Calculations on rhombohedral Ca2 O8 Pt3 (R-3m) with r2SCAN yield a volumetric mass density of 7.67 g/cm³, a ΔE vs. competing phases of -19 meV/atom and a cohesive energy E_c of 4.92 eV/atom.
With PBE, we obtain for MgFe2Ge2 (I4/mmm) a volumetric mass density of 6.01 g/cm³, a ΔE vs. competing phases of 128 meV/atom, a cohesive energy E_c of 3.81 eV/atom and a total DOS at the Fermi energy of 0.57 per eV per atom.